{"compound": "otherwise clean pseudomorphic Si0.5Ge0.5(001)-2×1 on Si (−2.0% in-plane strain)", "system": "reaction CH2* → CH* + H* (decomposition of an adsorbed fragment; the group's H moves to a surface Si atom that is two bonds from its site) bridging the two atoms of one dimer (Si and Si), cell cross-section 2.36 nm² parallel to the surface", "method": "transition-state theory on r²SCAN+rVV10", "remark": "this method missed its lab check on barriers; one random arrangement of the alloy", "log10 of the rate coefficient for crossing the barrier, in s⁻¹, at 400 °C": -3.0, "log10 of the rate coefficient for crossing the barrier, in s⁻¹, at 600 °C": 0.8, "log10 of the rate coefficient for crossing the barrier, in s⁻¹, at 800 °C": 3.1, "log10 of the rate coefficient for crossing the barrier, in s⁻¹, at 1000 °C": 4.7}
{"compound": "otherwise hydrogen-terminated 4H-SiC(0001) surface with steps one bilayer high", "system": "reaction SiH2Cl* + H* → SiH2* + HCl(g) (elimination from an adsorbed fragment; the group's Cl leaves with the other site's H, and its Si atom bonds to that site) at an atom of a step's edge and a top atom bonded to it (C-SiH2Cl and Si-H), cell cross-section 2.62 nm² parallel to the surface", "method": "transition-state theory on ωB97M-V//r²SCAN+rVV10 with a CCSD(T) cluster correction", "remark": "not checked against measurements", "log10 of the rate constant in s⁻¹ from the start of the path at 1100 °C": 2.6, "log10 of the rate constant in s⁻¹ from the start of the path at 1350 °C": 4.4, "log10 of the rate constant in s⁻¹ from the start of the path at 1600 °C": 5.7}
{"compound": "clean Si(001)-(2×1) with its surface layer replaced by Ge", "system": "reaction Pb (adatom) + Ge (top layer) → Pb (top layer) + Ge (adatom) (an adatom's exchange into the top layer), cell cross-section 2.36 nm² parallel to the surface", "method": "transition-state theory on rev-vdW-DF2//r²SCAN+rVV10", "remark": "not checked against measurements; a spin crossing wasn't calculated; a structure isn't fully relaxed; its electronic state is in doubt", "log10 of the rate coefficient for crossing the barrier, in s⁻¹, at 400 °C": 4.6, "log10 of the rate coefficient for crossing the barrier, in s⁻¹, at 600 °C": 6.6, "log10 of the rate coefficient for crossing the barrier, in s⁻¹, at 800 °C": 7.8, "log10 of the rate coefficient for crossing the barrier, in s⁻¹, at 1000 °C": 8.6}
{"compound": "α-cristobalite SiO2(101) with single silanols (one OH per surface Si) at 4.9 per nm²", "system": "reaction O-Hf(C5H5)(NMe2)2* + HCOOH → O-Hf(C5H5)(NMe2)(O2CH)* + HNMe2 (co-reactant's ligand exchange; following O-H* + HfCp(NMe2)3 → O-Hf(C5H5)(NMe2)2* + HNMe2; the grafted Hf is bonded to one O of the surface), cell cross-section 1.63 nm² parallel to the surface", "method": "transition-state theory on rev-vdW-DF2//r²SCAN+rVV10", "remark": "r2SCAN+rVV10 missed its lab check on barriers", "log10 of the rate constant in s⁻¹ from the adsorbed state at 300 °C": 11.5, "log10 of the rate constant in s⁻¹ from the adsorbed state at 400 °C": 11.6}
{"compound": "β-Si3N4(0001) bearing 6.0 NH2 groups and 6.0 NH groups per nm²", "system": "reaction N-H* + SiH4 → N-SiH3* + H2 (first ligand exchange), cell cross-section 1.50 nm² parallel to the surface", "method": "transition-state theory on r²SCAN+rVV10", "remark": "this method missed its lab check on barriers", "log10 of the rate constant in s⁻¹ from the adsorbed state at 300 °C": -0.2, "log10 of the rate constant in s⁻¹ from the adsorbed state at 400 °C": 1.5}
{"compound": "otherwise H-saturated Si(001)-2×1 with in-plane strain ε∥ = −3.0%", "system": "reaction Cl* + H* → HCl(g) (recombinative desorption) at the two atoms of one dimer (Si-Cl and Si-H), cell cross-section 2.22 nm² parallel to the surface", "method": "transition-state theory on r²SCAN+rVV10", "remark": "this method missed its lab check on barriers; the products lie above the transition state; the saddle may be that of another motion", "log10 of the rate coefficient for crossing the barrier, in s⁻¹, at 400 °C": -6.1, "log10 of the rate coefficient for crossing the barrier, in s⁻¹, at 600 °C": -1.3, "log10 of the rate coefficient for crossing the barrier, in s⁻¹, at 800 °C": 1.7, "log10 of the rate coefficient for crossing the barrier, in s⁻¹, at 1000 °C": 3.8}
{"compound": "H-precovered GaN(0001), reaction site excepted", "system": "reaction NH2* + H* → NH3(g) (recombinative desorption) at two neighbouring top atoms (B-NH2 and Ga-H), three-quarters of the surface atoms H-terminated, A = 1.05 nm² per cell", "method": "transition-state theory on HSE06-D3(BJ)//r²SCAN+rVV10", "remark": "r2SCAN+rVV10 missed its lab check on barriers; the products lie above the transition state; the reference surface relaxed to a lower form", "log10 of the rate coefficient for crossing the barrier, in s⁻¹, at 700 °C": 5.3, "log10 of the rate coefficient for crossing the barrier, in s⁻¹, at 900 °C": 6.6, "log10 of the rate coefficient for crossing the barrier, in s⁻¹, at 1100 °C": 7.5}
{"compound": "bare a-HfO2 slab", "system": "etch step *OH + *OH → *O + H2O(g) (H2O forming from OH and a neighbouring OH; once the site has reacted with 2 HCl), simulation cell with a 1.19 nm² cross-section parallel to the surface", "method": "transition-state theory on rev-vdW-DF2//r²SCAN+rVV10", "remark": "not checked against measurements; one patch of a glass that a learned potential made; the initial surface may have a lower form; the products lie above the transition state", "log10 of the rate coefficient for barrier crossing in s⁻¹ at 25 °C": -5.4, "log10 of the rate coefficient for barrier crossing in s⁻¹ at 250 °C": 2.5, "log10 of the rate coefficient for barrier crossing in s⁻¹ at 600 °C": 6.8}
{"compound": "surface-fluorinated α-Al2O3(0001), 15.3 F nm⁻²", "system": "ligand transfer F* + SiHCl(CH3)2 → H* + SiFCl(CH3)2, which hands H to a top Al atom (originally bonded to 3 O and 3 F), simulation cell with a 1.37 nm² cross-section parallel to the surface", "method": "transition-state theory on rev-vdW-DF2//r²SCAN+rVV10", "remark": "r2SCAN+rVV10 missed its lab check on barriers", "log10 of the rate constant (s⁻¹) from the adsorbed state at 150 °C": -22.7, "log10 of the rate constant (s⁻¹) from the adsorbed state at 250 °C": -15.9, "log10 of the rate constant (s⁻¹) from the adsorbed state at 350 °C": -11.4}
{"compound": "(110)-oriented germanium in which every top surface atom carries one H atom", "system": "etch step (*Ge)(*GeH)2GeH + HF(g) + H2O(g) → (*Ge)(*GeH)2GeF + H2(g) + H2O(g) (HF replacing H, with H2O as the proton's relay), computational cell spanning 1.36 nm² in the surface plane", "method": "transition-state theory on rev-vdW-DF2//r²SCAN+rVV10", "remark": "r2SCAN+rVV10 missed its lab check on barriers", "log10 of the rate constant in s⁻¹ for reaction from the adsorbed state at 25 °C": -9.8, "log10 of the rate constant in s⁻¹ for reaction from the adsorbed state at 250 °C": -0.9, "log10 of the rate constant in s⁻¹ for reaction from the adsorbed state at 600 °C": 3.7}
{"compound": "2×1-reconstructed clean Si(001)", "system": "reaction Si2H6(g) → Si2H5* + H* (dissociative adsorption; Si2H5 goes to the Ga atom and H to the Si atom) at the two atoms of one dimer (bare Si and bare Ga), cell cross-section 2.36 nm² parallel to the surface", "method": "transition-state theory on rev-vdW-DF2//r²SCAN+rVV10", "remark": "r2SCAN+rVV10 missed its lab check on barriers; one fragment hasn't reached its own site", "log10 of the rate constant in s⁻¹ from the adsorbed state at 800 °C": 10.1, "log10 of the rate constant in s⁻¹ from the adsorbed state at 1000 °C": 10.4}
{"compound": "Si0.25Ge0.75 (001) surface, 2×1 reconstruction, no adsorbates", "system": "reaction PH3(g) → PH2* + H* (dissociative adsorption) at the two atoms of one dimer (bare Si and bare Si), cell cross-section 2.51 nm² parallel to the surface", "method": "transition-state theory on r²SCAN+rVV10", "remark": "this method missed its lab check on barriers; one random arrangement of the alloy", "log10 of the rate constant in s⁻¹ from the adsorbed state at 300 °C": 6.4, "log10 of the rate constant in s⁻¹ from the adsorbed state at 400 °C": 7.3, "log10 of the rate constant in s⁻¹ from the adsorbed state at 500 °C": 8.0}
{"compound": "hydrogen-covered AlN(0001)", "system": "reaction NH3(g) + H* → NH2* + H2(g) (exchange with a surface group; the molecule's H atom bonds to the surface group's H atom, and the rest of the molecule stays on the surface) at a surface Al atom, three-quarters of the surface atoms H-terminated, A = 1.00 nm² per cell", "method": "transition-state theory on r²SCAN+rVV10", "remark": "not checked against measurements", "log10 of the rate constant in s⁻¹ from the adsorbed state at 1100 °C": 8.2, "log10 of the rate constant in s⁻¹ from the adsorbed state at 1350 °C": 9.0, "log10 of the rate constant in s⁻¹ from the adsorbed state at 1600 °C": 9.6}